Calculated properties

At the DFT-HSE06 level, a Ti2Al(10-10) slab [P63/mmc, #194] (15.6 Å thick film) shows a computed band gap of 0.00 eV.
At the DFT-HSE06 level, Cd4HgSeTe4 [Cm, #8] shows a computed band gap of 0.85 eV.
At the HSEsol level, ZrTaC [P2/m] shows a computed band gap of 0.00 eV.
At the DFT-HSE06 level, a film, in (001) orientation, of RhPtPd4 (roughly 13 angstroms thick, using the ordered phase's crystallographic axes) shows a computed band gap of 0.00 eV.